PBE0 run on monoclinic ordered LaCl1.5Br1.5 in Pm finished: calculated band gap = 5.74 eV